Computed values

Crystal	System	Theory	Remark	ΔEB(In 3d) with respect to the pristine-film In average [eV]
a-InGaZnO4	In atom (with a share of the trapped electrons; neighbours O at 2.14, 2.19 and 2.25 Å; nearest metal In at 2.97 Å; 1.51 Å from the defect) at an O vacancy (charge 0; the missing O was bonded to 3 In and 1 Ga; nearest metals In at 1.5 Å, In at 2.1 Å, Ga at 2.5 Å, In at 2.8 Å and Ga at 3.5 Å)	HSE06 ΔSCF on r²SCAN geometries	not checked against measurements; a learned potential made the glass	-0.63